Calculated properties

NaO (disodium peroxide) (space group Immm), (010) facet, film thickness 4.8 Å
functional: r2SCAN+rVV10
electron affinity: 1.77 eV

ZrSe₂Cl₂, fluorine substitutional on chlorine (F_Cl) in a sheet, 25% F-doped
functional: HSE
remark: doubtful
electron affinity: 3.96 eV